Calculated properties

Formula, Space group, Method, Formation energy [eV per atom]
ordered ZrSiSe0.25S0.75, I4mm, PET-OMAD-S (machine-learned potential), -1.30
Ru5Rh3, Amm2, BEEF-vdW, 0.02